Simulation summary

When YCu3AsP in P3m1 ((1,1) superlattice) is calculated with GGA-PBEsol, the V/N is 15 Å3/atom.
We ran DFT-LDA on MnCo3Al4 in P4/mmm and found that its V/N is 11 Å3/atom.
We ran PET-OMAD-S (machine-learned potential) on BiInAsP in R3m ((4,4) superlattice) and found that its V/N is 23 Å3/atom.
We ran SevenNet-0 (machine-learned potential) on Zr3GaN in Cmcm and found that its V/N is 17 Å3/atom.
We ran MACE-MPA-0 (machine-learned potential) on ordered CdSe0.25Te0.75 in R3m and found that its V/N is 35 Å3/atom.
We ran SevenNet-l3i5 (machine-learned potential) on ZrTiSi2O8 in Pmma ((2,2) superlattice) and found that its V/N is 11 Å3/atom.
We ran GGA-PBEsol on TaWCo8Cu2 in P-4m2 (2 + 2 superlattice) and found that its V/N is 11 Å3/atom.
When Rb2CaMgSb2 in P-4m2 is calculated with HSE, the V/N is 38 Å3/atom.
We ran r²SCAN on BeCu2SiSe2S2 in Pm (2 + 2 superlattice) and found that its V/N is 18 Å3/atom.
We ran DFT-LDA on MnCo3Ga4 in P4/mmm and found that its V/N is 11 Å3/atom.
When AcHFI in R3m is calculated with r2SCAN+D3(BJ), the V/N is 23 Å3/atom.
When Zr2Nb2AlGa in P4mm ((1,1) superlattice) is calculated with GGA-PBEsol, the V/N is 19 Å3/atom.